First-principles data

formula & method & result \\
\hline
dissociation of adsorbed CH$_2$CC into adsorbed CHCC and H on Ru(10$\bar{1}$5) & rev-vdW-DF2 & d(C–H) at the transition state for the bond being cleaved 1.56 Å; imaginary frequency of the transition state (magnitude, rigid slab) 800 1/cm; net atomic Bader charges summed over the adsorbate in the transition state -0.87 e; ZPE correction to the forward barrier -0.16 eV \\
surface step CH$_2$CHCH$_2$* + O* → CH$_2$CHCH* + OH* on the (110) face of molybdenum & rev-vdW-DF2 & d(C–H) at the transition state for the bond being cleaved 1.55 Å; d$_{TS}$(H-O), forming bond 1.22 Å; imaginary frequency of the transition state (magnitude, rigid slab) 1419 1/cm; net atomic Bader charges summed over the adsorbate in the transition state -1.82 e; ZPE correction to the forward barrier -0.13 eV \\
dissociation of adsorbed CH$_2$CCH$_2$ into adsorbed CH$_2$CCH and H on Ir(111) & rev-vdW-DF2 & d(C–H) at the transition state for the bond being cleaved 1.45 Å; imaginary frequency of the transition state (magnitude, rigid slab) 748 1/cm; net atomic Bader charges summed over the adsorbate in the transition state -0.27 e; ZPE correction to the forward barrier -0.13 eV \\